Calculated properties

wurtzite GaN co-doped with Sr (8.33% of cation sites) and Ge (8.33% of cation sites), zero external stress, random alloy modelled by one Ga40Sr4Ge4N48 SQS, no domain walls; r²SCAN+rVV10 (remark: not checked against measurements); piezoelectric stress coefficient e33 0.80 C m⁻²; piezoelectric stress coefficient e31 -0.32 C m⁻²; piezoelectric stress coefficient e15 -0.35 C m⁻²; piezoelectric stress constant e31,f of a clamped thin film -0.56 C m⁻²
In-doped 3C-SiC (F-43m) with 3.12% of the C sites substituted (1.5×10²¹ cm⁻³), periodic neutral impurities, r2SCAN lattice of the undoped host, spin-orbit coupling neglected; TASK on r²SCAN geometries (remark: not checked against measurements); calculated mean energy of the minority-spin In p level in the gap (above the valence band edge) 1.93 eV; calculated bottom of the minority-spin In p level in the gap (above the valence band edge) 1.55 eV; calculated top of the minority-spin In p level in the gap (above the valence band edge) 2.24 eV; filling of the minority-spin In p level in the gap 66 %; share on In of the minority-spin In p level in the gap 31 %
a shorted capacitor of wurtzite Al0.67Sc0.33N (0001) between N-ended TiN(111) electrodes, 8 cation planes thick, ordered alloy with zigzag chains of the rarer cation, rock-salt TiN strained to fit the film, abrupt single-domain model; LDA on r²SCAN+rVV10 geometries (remark: not checked against measurements; the electrode is strained by up to 5.6%); out-of-plane electric field E_film (negative if opposed to the polarization P) 0.1 MV/cm
surface reaction COH_ads → OH_ads + C_ads over Ru(10-15); harmonic transition-state theory on optB88-vdW//rev-vdW-DF2 (remark: the same calculation in rev-vdW-DF2 missed its lab check on barriers); log10 kf(200 °C) in s⁻¹ 9.0; log10 kf(300 °C) in s⁻¹ 9.6; log10 kf(400 °C) in s⁻¹ 10.0; 300 °C reverse rate constant per site at unit coverages, log10(k/s⁻¹) 1.3
bare, unpassivated amorphous InGaZnO4, intact adsorbed Sn(NMe2)4, surface coverage 0.86 nm⁻²; r²SCAN on r²SCAN+rVV10 geometries (remark: one small patch, and a learned potential made the glass); vacuum level with the adsorbate relative to that of the adsorbate-free surface -1.41 eV
isolated neutral Co–Hg diatomic system, lowest electronic state found, relative to the separated-atom limit; scalar-relativistic Hartree-Fock (remark: not checked against measurements); interaction energy ΔE_int at 1.4 Å 37.02 eV; interaction energy ΔE_int at 1.5 Å 25.45 eV; interaction energy ΔE_int at 1.6 Å 17.51 eV; interaction energy ΔE_int at 1.8 Å 8.578 eV; interaction energy ΔE_int at 2 Å 4.450 eV; interaction energy ΔE_int at 2.2 Å 2.361 eV
a-GaZnO (Ga:Zn = 5:1), Ga atom (bonded to 5 O; 3.96 Å from the defect) at an O vacancy holding one H (charge +1; as H on metal; the missing O was bonded to 2 Ga and 1 Zn; nearest metals Ga at 1.9 Å, Ga at 2.0 Å, Ga at 3.2 Å, Ga at 3.3 Å and Zn at 3.5 Å); DFT-r2SCAN (remark: not checked against measurements; a learned potential made the glass; without the cell's charged background, about 0.2 eV higher per unit of positive charge; with the core hole its sign may differ); initial-state Ga 1s core-level binding energy shift relative to the Ga average in the defect-free film 0.07 eV; initial-state contribution to the Ga 1s binding energy shift, referenced to the same atom with no defect present -0.06 eV
zvyagintsevite (PbPd3), r2SCAN-relaxed structure; DFT-HSE06; ρ₀λ product (constant mean free path approximation) 53.1 ×10⁻¹⁶ Ω m²
hydroxylated monoclinic HfO2(001) with 7.6 bridging OH/nm², reaction O-Hf(C5H5)(NMe2)2* + H2O → O-Hf(C5H5)(NMe2)(OH)* + HNMe2 (co-reactant's ligand exchange; following O-H* + HfCp(NMe2)3 → O-Hf(C5H5)(NMe2)2* + HNMe2; the grafted Hf is bonded to two O and one OH of the surface), 1.06 nm² supercell; transition-state theory on HSE06-D3(BJ)//r²SCAN+rVV10 (remark: r2SCAN+rVV10 missed its lab check on barriers; a higher saddle may lie on the way; the barrier may be largely the molecule's release from another site); log10(rate/s⁻¹) per free site from the gas at 1 Torr, 100 °C 0.6; log10(rate/s⁻¹) per free site from the gas at 1 Torr, 200 °C 0.8; log10(rate/s⁻¹) per free site from the gas at 1 Torr, 300 °C 1.0; log10(rate/s⁻¹) per free site from the gas at 1 Torr, 400 °C 1.1; log10 of the rate coefficient in s⁻¹ for crossing the barrier out of the adsorbed state at 100 °C 0.9; log10 of the rate coefficient in s⁻¹ for crossing the barrier out of the adsorbed state at 200 °C 3.4
gaseous SiMe2F(NHSiMe3), name: fluorodimethyl(trimethylsilylamino)silane; ωB97M-V//ωB97X-D3(BJ); energy of the relaxed cation relative to the cation at the neutral geometry -0.73 eV
zeta-Nb2O5, Cl at an interstitial site (Cl_i), Δμi = 0 for all elements, relative to the elemental phases; DFT-HSE06 (remark: a lower state may be missing; not checked against measurements); formation energy with the Fermi level at midgap 2.87 eV; stable charge state q at midgap EF 1 e; defect formation energy ΔHD,q (q = +1, EF = EV) 0.78 eV; defect formation energy ΔHD,q (q = -1, EF = EV) 6.26 eV
a C dangling bond (backed by three Si) near the interface of Al2O3 on 4H-SiC(0001), 1.0 Å into the 4H-SiC from interface 2, the C face, (000-1), of 4H-SiC against Al2O3, total charge 0, reaction: C-H → bare C + H in a nearby bond; HISS (remark: one path at one site in one model; the bonds that change differ from those named; the same calculation in HSE06 missed its lab check); energy barrier from the initial state to the transition state 3.30 eV
Mg in fcc Cu (at the Σ5 (001) twist GB), sitting substitutionally on Cu positions, solute excess counted as 1.56 solute atoms per nm²; PBEsol + Landauer transport (remark: the same calculation in r2SCAN missed its lab check on pure metals' clean boundaries; may not be converged); increase in resistance-area product over the clean boundary 0.011 fΩ m²; specific resistance (resistance × area) 0.171 fΩ m²; mean electron reflectivity 16.0 %; specific Landauer conductance (per unit area) 0.9328 ×10¹⁵ S/m²
amorphous In-Ga-Zn oxide (In:Ga:Zn = 1:3:6), O atom (neighbours Ga at 1.85 Å (which has 4 O), Zn at 1.89 Å (4 O), Zn at 1.94 Å (4 O)), defect-free, quenched sample 3, 1 eV broadening, energy scale calibrated to ZnO's measured peak; r²SCAN with a full core hole (remark: not checked against measurements; a learned potential made the glass); O K-edge XAS peak cross-section (1st of 4 peaks) 1.16 Mb; O K-edge XANES peak height (absolute cross section, 2nd of 4 peaks) 0.74 Mb; σ_peak (O K-edge XAS, peak 3 of 4) 0.43 Mb; σ_peak (O K-edge, peak 4 of 4) 0.47 Mb
a-InGaO (In:Ga = 3:1), O atom (bonded to 2 In and 1 Ga at 1.92 to 2.14 Å), non-defective cell, melt-quench realization 4; DFT-r2SCAN (remark: such values missed their lab check; a learned potential made the glass); ¹⁷O C_Q 5.63 MHz; asymmetry parameter η of the electric field gradient tensor 0.09
rutile TiO2 (102)[010] symmetric tilt grain boundary; DFT-r2SCAN (remark: not checked against measurements; may depend on the cell's size); ideal work of separation referenced to relaxed pristine surfaces 2.91 J/m2
reaction Ni(acac)2* + H* → Ni(acac)* + Hacac* on Si-terminated NiSi2(111), Hacac: acetylacetone (enol), acac: acetylacetonate; RPBE//rev-vdW-DF2 (remark: this method puts whole depositions too far uphill); energy change of the surface reaction, each species adsorbed on its own -1.17 eV
bare GaAs(110), surface Ga atom (bonded to 3 As, and to Cl of the adsorbate; 0.3 Å below the adsorbate-free surface's top heavy atom) beside the adsorbed product of the step HfCl4 → HfCl3* + Cl*, coverage 0.74 per nm²; r²SCAN ΔSCF on r²SCAN+rVV10 geometries (remark: its lab check passed, but had no case like this; the product may have lower forms); gallium 2p3/2 core-electron binding energy shift (ΔCEBE) from the same level in the substrate 0.14 eV; Ga 2p3/2 initial-state shift vs. the substrate line -0.22 eV; final-state relaxation term in BE(Ga 2p3/2) − BE(substrate Ga 2p3/2) 0.36 eV
antiparallel bilayer of MgCl2 on H-MoTe2 sliding from AbA BaC to AbA CbA stacking, anion positions in capital letters, lowest plane first, strained to remove the lattice mismatch; optB86b-vdW (remark: not checked against measurements); lattice constant a 3.553 Å; shift in the vacuum electrostatic potential step, Δ(V_above − V_below) 21.4 mV; reversible 2D polarisation P⊥ (half the absolute change in perpendicular dipole moment per unit area) 0.095 pC/m
single O atom inserted into amorphous Ti37Al27C36, mean over cells, at the highest saddle of the easiest endless path; DFT-r2SCAN (remark: a learned potential made the glass); distance from O to the nearest host atom 1.77 Å; coordination number of O 3.3
oxygen-deficient, strontium-doped ZrO2 in the polar Pca21 structure (compensating vacancies on 3.12% of O sites, dopants on 6.25% of cation sites and filling adjacent cation layers one by one along the c axis), fully relaxed (zero stress), Zr30Sr2O62 supercell, single ferroelectric domain, Voigt axes 1 ∥ long lattice vector and 3 ∥ P counted from fluorite; DFT-HSE06 (remark: not checked against measurements; functionals disagree widely); piezoelectric stress coefficient e33 -0.80 C m⁻²
amorphous Si3N4 with 4.3 NH2 and 4.3 NH per nm², reaction BuNH2 → C4H10N* + H* (by N-H scission, opening one of the surface's Si-N bonds; BuNH2 = butylamine), 1.16 nm² cell; ωB97M-V//r²SCAN+rVV10 (remark: not checked against measurements; its edge-sharing tetrahedra may be unusually reactive; one patch of a glass that a learned potential made; the slab has a lower form); reaction energy from the separated reactants to the adsorbed products -0.68 eV
α-cristobalite SiO2(101) surface with a single-silanol density of 4.9 nm⁻², reaction O-SiH2I* + H2O → O-SiH2(OH)* + HI (co-reactant's ligand exchange; following O-H* + SiH2I2 → O-SiH2I* + HI; the grafted Si is bonded to one O of the surface), 1.63 nm² supercell; r²SCAN+rVV10; ZPE correction to the adsorption energy of the unreacted adsorbed state 0.12 eV; zero-point energy correction to the reaction energy from the separated reactants to the separated products -0.03 eV
post-reactive complex for Rh(CH2CHCH2)3 + SiH4 → Rh(CH2CHCH2)2(SiH3) + CH3CHCH2 (silylation, gas phase), multiplicity = 1; PBE0-D3(BJ)//ωB97X-D3(BJ) (remark: not checked against measurements); enthalpy at 298 K with respect to the infinitely separated reactants -87.4 kJ mol⁻¹